DFT results

Crystal & Case & Method & Remark & log10[k(400 °C)/s⁻¹] for the adsorbed precursor state reacting \\
\hline
OH-terminated amorphous Al$_2$O$_3$ (7.2 OH nm⁻²) & reaction [C5H9O2]* + MoO2Cl2 → Cl* + [C5H9O2]MoO2Cl at a full inhibitor layer of pivalic acid (bound by tBuCOOH + OH* → C5H9O2* + H2O; 3.6 per nm²), less one molecule per cell,, 10 Pa gas pressure, 1.11 nm² cell & transition-state theory on HSE06-D3(BJ)//r2SCAN+rVV10 & not checked against measurements; from a constrained structure, not a true saddle; one patch of a glass that a learned potential made; the products lie above the transition state; the slab has a lower form; with estimated vibrations & -2.2 \\